Simulation summary

trigonal Ga2CO (P3m1) (-0.5% uniaxial strain parallel to [11-20]) was studied in DFT-PBEsol, where its average volume per atom equals 12 A^3/atom.
tetragonal Cs2RbF3 (I4/mmm) was studied in SevenNet-l3i5 (machine-learned potential), where its E_form equals -2.7 eV per atom.
cubic Ti2MgS4 (Fd-3m) (9 GPa) was studied in DFT-PBEsol, where its average volume per atom equals 17 A^3/atom.
orthorhombic PdNiS2 (Pmm2) was studied in RPBE (remark: doubtful), where its DOS near EF (about ±0.2 eV) equals 0.232 states/eV per atom.
Within MACE-MPA-0 (machine-learned potential), tetragonal MgCdZn2Te4 (P-4m2) is found to have a Hill-averaged shear modulus GH of 15.14 GPa, a Young's modulus (Voigt–Reuss–Hill average) of 40.23 GPa, an elastic constant C11 of 64.30 GPa, an elastic constant C12 of 18.25 GPa, an elastic constant C13 of 33.53 GPa and an elastic constant C33 of 53.85 GPa.
tetragonal Lu2ScAlO6 (P4/mmm) (at the lattice parameters of La2ScAlO6) was studied in DFT-PBEsol, where its average nearest-neighbor distance equals 2.061 Å and its average Lu-site bond length (12 nearest neighbors) equals 2.763 Å.
orthorhombic In2Ga2AlN5 (Imm2) (biaxially strained by +2% in the (001) plane) was studied in DFT-PBEsol, where its hole conductivity effective mass (directional harmonic mean) equals 0.259 m_e, its ΔE vs. the undeformed cell equals 6.077 meV/atom and its average in-plane stress (σxx + σyy)/2 (tensile > 0) equals 3.806 GPa.
Au2CuSn3 (C2/m) (-3.6% biaxial strain in the (100) plane) was studied in WC, where its DOS near EF (about ±0.4 eV) equals 0.366 states/eV per atom.
Within PBEsol+D3(BJ), Ga2AlPAs2 (I-4m2) (-1.2% biaxial strain in the (100) plane) is found to have a calculated lowest direct band-gap energy E_dir of 1.318 eV.
A sheet of SnBiInTe4 was studied in DFT-PBEsol (remark: doubtful), where its electron affinity equals 4.5 eV.
orthorhombic HfTiSi4 (Amm2) was studied in PET-OMat-S (machine-learned potential) (remark: without LO-TO splitting), where its maximum zone-center phonon frequency (no LO-TO splitting) equals 434 cm⁻¹.
Within AM05, CTiO4 (F-43m) (remark: doubtful) is found to have a hole conductivity effective mass (directional harmonic mean) of 1.550 m_e.